Cu in Fm3̄m, cleavage fracture on a (111) plane decorated with Ru_Cu substitutional defects, ruthenium sheet concentration 6.03/nm², equivalent to 1 in every 3 primitive planar cells, neutral supercell, split at an interlayer distance of 2.06 Å
functional: r2SCAN+rVV10 on r2SCAN geometries
remark: the same calculation in r2SCAN missed its lab check
change in the relaxed work of separation per Ru atom (its segregation energy from the crystal to the new surface, negative if it embrittles): 0.17 eV
relative change in the relaxed work of separation (from the pure crystal's): 4.4 %